First-principles data

| crystal | symmetry | system | method | result |
|---|---|---|---|---|
| Cu2CdSiTe2Se2 | Fmm2 | - | AMSET without the carriers' screening of phonons (r2SCAN's bands fitted to HSE06's, with spin-orbit coupling) | POP share of the total hole scattering rate at room temperature (pure crystal) 97 %; p-type power factor anisotropy at room temperature (AMSET, best-axis peak over worst-axis value at the same doping) 2.6; (S²σ)_max for hole doping along the highest-PF axis (AMSET, T = 300 K) 11.0 μW/(cm K²); AMSET electrical conductivity at room temperature for a hole concentration of 10¹⁹ cm⁻³ 106 S/cm; AMSET carrier mobility at a p-type doping level of 10¹⁹ cm⁻³ and T = 300 K 66 cm²/Vs |
| Tl₂TiO₃ | Pnma | - | AMSET without the carriers' screening of phonons (r2SCAN's bands fitted to HSE06's, with spin-orbit coupling) | POP share of the total hole scattering rate at room temperature (pure crystal) 94 %; p-type power factor anisotropy at room temperature (AMSET, best-axis peak over worst-axis value at the same doping) 5.0; (S²σ)_max for hole doping along the highest-PF axis (AMSET, T = 300 K) 6.6 μW/(cm K²); AMSET electrical conductivity at room temperature for a hole concentration of 10¹⁹ cm⁻³ 3 S/cm; AMSET carrier mobility at a p-type doping level of 10¹⁹ cm⁻³ and T = 300 K 2 cm²/Vs |
| chalcopyrite MgGeSb₂ | - | - | AMSET without the carriers' screening of phonons (r2SCAN's bands fitted to HSE06's, with spin-orbit coupling) | POP share of the total hole scattering rate at room temperature (pure crystal) 92 %; p-type power factor anisotropy at room temperature (AMSET, best-axis peak over worst-axis value at the same doping) 1.4; (S²σ)_max for hole doping along the highest-PF axis (AMSET, T = 300 K) 18.0 μW/(cm K²); AMSET electrical conductivity at room temperature for a hole concentration of 10¹⁹ cm⁻³ 350 S/cm; AMSET carrier mobility at a p-type doping level of 10¹⁹ cm⁻³ and T = 300 K 219 cm²/Vs |
| 2H β-gallium selenide | - | - | AMSET without the carriers' screening of phonons (r2SCAN's bands fitted to HSE06's, with spin-orbit coupling) | POP share of the total hole scattering rate at room temperature (pure crystal) 87 %; p-type power factor anisotropy at room temperature (AMSET, best-axis peak over worst-axis value at the same doping) 5.8; (S²σ)_max for hole doping along the highest-PF axis (AMSET, T = 300 K) 11.3 μW/(cm K²); AMSET electrical conductivity at room temperature for a hole concentration of 10¹⁹ cm⁻³ 99 S/cm; AMSET carrier mobility at a p-type doping level of 10¹⁹ cm⁻³ and T = 300 K 62 cm²/Vs |
| Mg2GeO4 | Fd-3m | - | AMSET without the carriers' screening of phonons (r2SCAN's bands fitted to HSE06's, with spin-orbit coupling) | POP share of the total hole scattering rate at room temperature (pure crystal) 84 %; p-type power factor anisotropy at room temperature (AMSET, best-axis peak over worst-axis value at the same doping) 1.0; (S²σ)_max for hole doping along the highest-PF axis (AMSET, T = 300 K) 10.2 μW/(cm K²); AMSET electrical conductivity at room temperature for a hole concentration of 10¹⁹ cm⁻³ 9 S/cm; AMSET carrier mobility at a p-type doping level of 10¹⁹ cm⁻³ and T = 300 K 6 cm²/Vs |
| SrSc₂S₄ | Pnma | - | AMSET without the carriers' screening of phonons (r2SCAN's bands fitted to HSE06's, with spin-orbit coupling) | POP share of the total hole scattering rate at room temperature (pure crystal) 99 %; p-type power factor anisotropy at room temperature (AMSET, best-axis peak over worst-axis value at the same doping) 3.7; (S²σ)_max for hole doping along the highest-PF axis (AMSET, T = 300 K) 4.1 μW/(cm K²); AMSET electrical conductivity at room temperature for a hole concentration of 10¹⁹ cm⁻³ 33 S/cm; AMSET carrier mobility at a p-type doping level of 10¹⁹ cm⁻³ and T = 300 K 21 cm²/Vs |
| BiInTe | Pnma | - | AMSET without the carriers' screening of phonons (r2SCAN's bands fitted to HSE06's, with spin-orbit coupling) | POP share of the total hole scattering rate at room temperature (pure crystal) 86 %; p-type power factor anisotropy at room temperature (AMSET, best-axis peak over worst-axis value at the same doping) 54.4; (S²σ)_max for hole doping along the highest-PF axis (AMSET, T = 300 K) 24.9 μW/(cm K²); AMSET electrical conductivity at room temperature for a hole concentration of 10¹⁹ cm⁻³ 121 S/cm; AMSET carrier mobility at a p-type doping level of 10¹⁹ cm⁻³ and T = 300 K 76 cm²/Vs |
| Rb₂SnP₂ | Ibam | - | AMSET without the carriers' screening of phonons (r2SCAN's bands fitted to HSE06's, with spin-orbit coupling) | POP share of the total hole scattering rate at room temperature (pure crystal) 98 %; p-type power factor anisotropy at room temperature (AMSET, best-axis peak over worst-axis value at the same doping) 13.3; (S²σ)_max for hole doping along the highest-PF axis (AMSET, T = 300 K) 2.7 μW/(cm K²); AMSET electrical conductivity at room temperature for a hole concentration of 10¹⁹ cm⁻³ 6 S/cm; AMSET carrier mobility at a p-type doping level of 10¹⁹ cm⁻³ and T = 300 K 4 cm²/Vs |
| ordered Mg₂Ge₀.₅Si₀.₅ | R3̄m | - | AMSET without the carriers' screening of phonons (r2SCAN's bands fitted to HSE06's, with spin-orbit coupling) | POP share of the total hole scattering rate at room temperature (pure crystal) 92 %; p-type power factor anisotropy at room temperature (AMSET, best-axis peak over worst-axis value at the same doping) 1.0; (S²σ)_max for hole doping along the highest-PF axis (AMSET, T = 300 K) 30.5 μW/(cm K²); AMSET electrical conductivity at room temperature for a hole concentration of 10¹⁹ cm⁻³ 148 S/cm; AMSET carrier mobility at a p-type doping level of 10¹⁹ cm⁻³ and T = 300 K 92 cm²/Vs |
| CuHg₂AlTe₄ | Pmn2₁ | - | AMSET without the carriers' screening of phonons (r2SCAN's bands fitted to HSE06's, with spin-orbit coupling) | POP share of the total hole scattering rate at room temperature (pure crystal) 98 %; p-type power factor anisotropy at room temperature (AMSET, best-axis peak over worst-axis value at the same doping) 1.3; (S²σ)_max for hole doping along the highest-PF axis (AMSET, T = 300 K) 8.3 μW/(cm K²); AMSET electrical conductivity at room temperature for a hole concentration of 10¹⁹ cm⁻³ 71 S/cm; AMSET carrier mobility at a p-type doping level of 10¹⁹ cm⁻³ and T = 300 K 44 cm²/Vs |
| Cu₂MgSiTe₄ | I4̄2m | - | AMSET without the carriers' screening of phonons (r2SCAN's bands fitted to HSE06's, with spin-orbit coupling) | POP share of the total hole scattering rate at room temperature (pure crystal) 91 %; p-type power factor anisotropy at room temperature (AMSET, best-axis peak over worst-axis value at the same doping) 1.0; (S²σ)_max for hole doping along the highest-PF axis (AMSET, T = 300 K) 16.1 μW/(cm K²); AMSET electrical conductivity at room temperature for a hole concentration of 10¹⁹ cm⁻³ 161 S/cm; AMSET carrier mobility at a p-type doping level of 10¹⁹ cm⁻³ and T = 300 K 101 cm²/Vs |
| Cu₂ZnSiSe₂S₂ | C2 | - | AMSET without the carriers' screening of phonons (r2SCAN's bands fitted to HSE06's, with spin-orbit coupling) | POP share of the total hole scattering rate at room temperature (pure crystal) 98 %; p-type power factor anisotropy at room temperature (AMSET, best-axis peak over worst-axis value at the same doping) 1.1; (S²σ)_max for hole doping along the highest-PF axis (AMSET, T = 300 K) 9.5 μW/(cm K²); AMSET electrical conductivity at room temperature for a hole concentration of 10¹⁹ cm⁻³ 46 S/cm; AMSET carrier mobility at a p-type doping level of 10¹⁹ cm⁻³ and T = 300 K 29 cm²/Vs |
| aluminum monosulfide | P6₃/mmc | temperature: 300, carriers: holes, doping: 19 | r²SCAN | POP share of the total hole scattering rate at room temperature (pure crystal) 48 %; intrinsic hole–polar-phonon scattering rate at room temperature 28.5 per ps; hole deformation potential 4.1 eV; ε_∞ (AMSET input) 5.4 |
| AgInTeSe | I2₁2₁2₁ | - | AMSET without the carriers' screening of phonons (r2SCAN's bands fitted to HSE06's, with spin-orbit coupling) | POP share of the total hole scattering rate at room temperature (pure crystal) 92 %; p-type power factor anisotropy at room temperature (AMSET, best-axis peak over worst-axis value at the same doping) 1.0; (S²σ)_max for hole doping along the highest-PF axis (AMSET, T = 300 K) 9.4 μW/(cm K²); AMSET electrical conductivity at room temperature for a hole concentration of 10¹⁹ cm⁻³ 66 S/cm; AMSET carrier mobility at a p-type doping level of 10¹⁹ cm⁻³ and T = 300 K 41 cm²/Vs |
| Bi₂OSe₂ | P4/nmm | - | AMSET without the carriers' screening of phonons (r2SCAN's bands fitted to HSE06's, with spin-orbit coupling) | POP share of the total hole scattering rate at room temperature (pure crystal) 95 %; p-type power factor anisotropy at room temperature (AMSET, best-axis peak over worst-axis value at the same doping) 1000; (S²σ)_max for hole doping along the highest-PF axis (AMSET, T = 300 K) 22.3 μW/(cm K²); AMSET electrical conductivity at room temperature for a hole concentration of 10¹⁹ cm⁻³ 196 S/cm; AMSET carrier mobility at a p-type doping level of 10¹⁹ cm⁻³ and T = 300 K 122 cm²/Vs |